## Nb5Ir7 (Pmm2), Fe substituting for Ir (site 5 of 5), 1 in 14
HSE06 results
remark: doubtful: the cell isn't fully relaxed
density of electronic states g(E) within roughly 0.4 eV on either side of the Fermi level: 0.587 states/eV per atom
spin polarisation near the Fermi level: -1.78 %
net spin magnetisation per cell: 4.855 μ_B
largest atomic spin magnetic moment: 3.290 μ_B

## Mn2ZnO6 (P-31m), (10-10) surface, 12.4 Å film
PBEsol+DMFT results
maximum long-time d-shell magnetic moment in the paramagnetic phase: 2.805 μ_B
largest instantaneous d-shell magnetic moment: 3.044 μ_B

## BaAuGe, slab model of the (11-20) surface, thickness ≈ 9 Å, indices referred to the ordered cell, La substituted for the outermost Ba
TM results
density of electronic states g(E) within roughly 0.2 eV on either side of the Fermi level: 0.778 states/eV per atom

## ZrRhGa (P-62m), Sc_{Zr} defect, x_Sc = 5.56%
r2SCAN+SOC results
remark: doubtful: the cells may differ in a second way, such as a distortion that only some of them made, so their differences needn't come from the stated change
density of electronic states g(E) within roughly 0.4 eV on either side of the Fermi level: 0.512 states/eV per atom

## Zr₂TiGeO₈ (C222), neutral Tiᵢ defect, 48-atom supercell, referenced to the pure elements
PBEsol results
E_form: 0.39 eV

## La2PdAs (Cmcm), (001) surface, 6.5 Å film
PBEsol results
surface energy: 1.17 J/m^2

## rubidium uranate (I4/mmm), neutral Va_{Rb} defect, 35-atom simulation cell
PBEsol results
remark: doubtful: the moment doesn't fit the electron count, so bands are partly filled on this k-mesh
net spin magnetisation per cell: 0.552 μ_B
largest atomic spin magnetic moment: 0.024 μ_B

## La₃TiAl₂O₉ (Cmmm), neutral Va_{O} defect (site 3 of 4), 30-atom simulation cell
PBEsol results
density of electronic states g(E) within roughly 0.4 eV on either side of the Fermi level: 0.268 states/eV per atom
spin polarisation near the Fermi level: 33.41 %
net spin magnetisation per cell: 1.975 μ_B
largest atomic spin magnetic moment: 0.534 μ_B

## Sc3PdNi2 (P4/mmm), (110) surface, 9.0 Å film
r2SCAN results
electron work function: 3.55 eV

## WPtNi2 (I-4m2)
EAM (force field) results
C11: 132.5 GPa
C12: 249.8 GPa
C13: 185.1 GPa
C33: 296.8 GPa
C44: 76.54 GPa

## In4As3Sb (P1), neutral In vacancy (site 5 of 5), 32-atom cell, from the pure elements
LDA results
remark: doubtful: it includes the strain energy of another functional's geometry
E_form: 3.62 eV

## Ru₃CuAl₂(10-10) surface (P-3m1), 14.5-Å-thick slab
r2SCAN results
surface energy: 2.37 J/m^2